Calculated properties

| compound | system | method | remark | result |
|---|---|---|---|---|
| Si/Ti-terminated C54-TiSi₂(131) surface with one top-plane Si atom replaced by Ta | axis convention a < b < c | BEEF-vdW on rescaled rev-vdW-DF2 geometries | the same calculation in rev-vdW-DF2 missed its lab check on pure metals | formation energy of substitutional Ta on the Si site (referenced to the elemental solids) 1.78 eV; segregation energy relative to the equivalent site 4.6 Å below the surface (negative if this site is favored) 0.21 eV |
| tausonite (SrTiO₃) | substitutional Li impurity at the Ti site (LiTi), at the chemical-potential limit giving the lowest formation energy, Δμ(Li) = -2.54 eV, Δμ(Ti) = -8.87 eV (elemental references) | r2SCAN with HSE06 band edges | not checked against measurements | E_form at the VBM (q = +1) 2.84 eV; E_form at the VBM (q = 0) 3.42 eV; E_form at the VBM (q = -3) 5.66 eV; E_form (E_F at midgap) 0.66 eV |
| Si(100)-(2×1), with one Cl on each dimer atom | C atom (bonded to H, C and N; one of 2 alike) of intact adsorbed imidazole, coverage 0.85 per nm² | HSE06 ΔSCF on r2SCAN+rVV10 geometries | not checked against measurements; a bond of the surface opens; less sure, as electrons probably drifted into a level that the hole pulls down | core-level C 1s binding-energy shift (relative to C bonded to H, C and N in gaseous imidazole, a mean over 2 such atoms) 0.79 eV |
| MgSiO₃ glass | reaction Si-O + HCl → Si-Cl + H-O of one molecule with one Si-O bond, single typical site, bond length 1.73 Å, target Si coordination: 4 O, leaving O coordination: 2 Si and 1 Mg, angles to the bond at O: 120°, 132° | rev-vdW-DF2 on r2SCAN+rVV10 geometries | the same calculation in r2SCAN+rVV10 missed its lab check on reaction energies; a learned potential made the glass; other bonds change too; the search is unsure in glasses with a metal; the molecule falls apart with no barrier | E(product) − E(empty glass) − E(free molecule) 1.08 eV |